vdW-DF-C09 run on MgCuO2 (Amm2) (remark: doubtful: it includes the strain energy of another functional's geometry) finished: formation energy = -1.64 eV/atom
PBEsol run on AlHf4N3 (P63/mmc) finished: formation energy = -1.61 eV/atom